oxygen vacancy with an added nitrogen atom near the interface of orthorhombic Hf$_{0.5}$Zr$_{0.5}$O$_2$(100) deposited on amorphous Al$_2$O$_3$, 0.0 Å into the a-Al$_2$O$_3$ from interface 1 | r²SCAN (remark: one site in one model; a metastable level in HSE06; the glass itself may hold the carrier; the same calculation in HSE06 missed its lab check) | transition level above valence band of orthorhombic Hf0.5Zr0.5O2 (+3/+2) 0.70 eV
interstitial H near the interface of orthorhombic Hf0.5Zr0.5O2(100) on amorphous SiO2, 1.8 Å into the amorphous SiO2 from interface 1, bonded to 1 O at charge +1, bonded to 1 Si at charge -1 | TASK (remark: one site in one model; its depth differs with its charge; the same calculation in HSE06 missed its lab check) | transition level above valence band of orthorhombic Hf0.5Zr0.5O2 (+1/-1) 3.44 eV